Computed values

Q: What does r²SCAN give for bismuth replacing molybdenum in hexagonal molybdenum phosphide (MoP) [P-6m2]?
A: The Bi Bader charge is 0.83 e, the Bi site moment, m(Bi) is 0 Bohr magnetons, the defect relaxation volume is 17.4 Å^3, the closest Bi-P contact is 2.66 Å and the closest Bi-Mo contact is 3.20 Å.

Task: estimate the r²SCAN result for an extra Bi atom in porous organosilicate glass (SiCOH) with two methyl groups to three Si (charge +2, mean over cells' lowest sites) (remark: the glass is a bond-switching model).
Answer: net Bader charge of Bi 1.47 e and net spin magnetization 1 Bohr magnetons